| compound | space group | method | remark | mixing enthalpy with respect to P4/mmm AgIn6Bi and P4/mmm CuIn6Bi [meV per atom] |
|---|---|---|---|---|
| CuAgIn12Bi2 | I4/mmm, no. 139 | r²SCAN | doubtful: the cell and its end members may not have kept one structure | -2.566 |